DFT results

r²SCAN ΔSCF on r²SCAN+rVV10 geometries run on (001)-oriented anatase TiO2 after surface hydroxylation (4.7 × 10¹⁴ terminal OH groups/cm²), F atom (in F5Mo; bonded to Mo, and to Ti of the surface; F-Mo 2.21 Å, F-surface Ti 1.92 Å) of reacted MoF6 (split into F5MoO (with O from the slab, on Ti) and F (on Ti)), adsorption density 0.78 nm⁻² (remark: not checked against measurements; the real surface's full reconstruction is left out; other products may be lower) finished: F 1s core-level shift with respect to Mo-bound F in gaseous MoF6 = -2.35 eV, F 1s binding-energy shift excluding final-state relaxation, relative to F bound to Mo in gaseous MoF6 = -1.30 eV, final-state contribution to the F 1s core-level shift relative to F bonded to Mo in gas-phase MoF6 = -1.05 eV
r²SCAN ΔSCF on r²SCAN+rVV10 geometries run on amorphous SiO2 with 4.1 Si-CH3 per nm², F atom (bonded to Si of the surface) of reacted atomic F (bonded to the surface, from which CH3 came loose), coverage 0.69 per nm² (remark: not checked against measurements; one small patch, and a learned potential made the glass; other products may be lower) finished: F 1s core-level shift with respect to H-bound F in gaseous HF = -2.40 eV, F 1s binding-energy shift excluding final-state relaxation, relative to F bound to H in gaseous HF = -0.17 eV, final-state contribution to the F 1s core-level shift relative to F bonded to H in gas-phase HF = -2.23 eV
r²SCAN ΔSCF run on corundum (Al2O3), defect pair of a Mg atom occupying an Al lattice site and a F atom occupying an O lattice site, charge 0, atom: F with 3 Al at 1.88 to 2.17 Å and 1 Mg at 1.98 Å, part of the defect (remark: such values missed their lab check, which had only other elements) finished: F 1s XPS chemical shift vs. F on the O site (q = +1) = -0.47 eV, initial-state contribution to the F 1s core-level shift relative to substitutional F on the O site in charge state +1 = -0.63 eV, final-state contribution to the F 1s core-level shift relative to F on the O site in charge state +1 = 0.16 eV
HSE06 ΔSCF on r²SCAN geometries run on baddeleyite (ZrO2), defect pair of an O vacancy defect and a F atom occupying an O lattice site, charge -1, on the O site with 4 Zr at 2.15 to 2.27 Å and the O site with 3 Zr at 2.05 to 2.16 Å, atom: F with 3 Zr at 2.13 to 2.28 Å and 3 O at 2.54 to 2.71 Å, part of the defect (remark: such values missed their lab check, which had only other elements) finished: F 1s XPS chemical shift vs. F on the O site (q = +1) = -0.77 eV
PBEsol ΔSCF on r²SCAN+rVV10 geometries run on (111) face of TiN with a full O adlayer, one-third H-capped, occupying the positions of the missing next N layer, F atom (bonded to C; one of 6 alike) of intact adsorbed hexafluoroacetylacetone (enol), adsorption density 1.08 nm⁻² (remark: not checked against measurements; an idealized termination; a bond of the surface opens) finished: core-level F 1s binding-energy shift (relative to F bonded to C in gaseous Hhfac, 1.34 Å from its heavy neighbour, after adding the adsorbate-free surface's work function) = -2.98 eV
PBEsol ΔSCF on r²SCAN+rVV10 geometries run on hydroxylated monoclinic HfO2(-111), with 2.3 terminal OH and 2.3 bridging OH per nm², F atom (in F5Mo; bonded to Mo; one of 2 alike) of the adsorbed product of the step O-H* + MoF6 → O-MoF5* + HF, coverage 0.76 per nm² (remark: not checked against measurements; the product may have lower forms) finished: F 1s core-level shift with respect to Mo-bound F in gaseous MoF6 = -3.30 eV
RPBE ΔSCF on r²SCAN+rVV10 geometries run on bare Mo(110), F atom (bonded to 3 Mo of the surface; one of 2 alike) of reacted hexafluorobutadiene (split into C4F4 (on Mo) and 2 × F (on Mo)), coverage 0.89 per nm² (remark: not checked against measurements; other products may be lower) finished: shift in fluorine 1s binding energy, referred to the vacuum level by adding the adsorbate-free surface's work function, from that of C-bonded F lying 1.35 Å from its heavy neighbor in C4F6 vapor = -4.53 eV
PBEsol ΔSCF on r²SCAN+rVV10 geometries run on clean Si-Co-Si trilayer-terminated CoSi2(111), F atom (bonded to C; F-C 1.34 Å; one of 2 alike) of intact adsorbed hexafluorobutadiene, adsorption density 0.91 nm⁻² (remark: not checked against measurements; at best metastable, as a reacted form is lower) finished: shift in fluorine 1s binding energy, referred to the vacuum level by adding the adsorbate-free surface's work function, from that of C-bonded F lying 1.35 Å from its heavy neighbor in C4F6 vapor = -2.01 eV